GLLB-SC gives monoclinic HfO2 (P21/c) an electron effective mass m* of 1.42 m_e.